DFT results

dissociation of adsorbed SiBr into adsorbed Br and Si on Mo(110)
functional: harmonic transition-state theory on rev-vdW-DF2
remark: this method missed its lab check on barriers; the saddle is mainly another motion than the bond's breaking
decadic logarithm of the forward rate coefficient in s⁻¹ at 200 °C: 9.6
decadic logarithm of the forward rate coefficient in s⁻¹ at 300 °C: 10.1
decadic logarithm of the forward rate coefficient in s⁻¹ at 400 °C: 10.4
log10 of the site-normalized backward rate constant in s⁻¹ at unit coverages, 300 °C: 1.4

the reaction cyclo[C(C)CCC(C)CHCH]* → CCCHCHC(C)CC* on Ru(10-15)
functional: harmonic transition-state theory on rev-vdW-DF2
remark: this method missed its lab check on barriers
decadic logarithm of the forward rate coefficient in s⁻¹ at 200 °C: 1.3
decadic logarithm of the forward rate coefficient in s⁻¹ at 300 °C: 3.5
decadic logarithm of the forward rate coefficient in s⁻¹ at 400 °C: 5.1
decadic logarithm of the backward rate coefficient in s⁻¹ at 300 °C: -1.7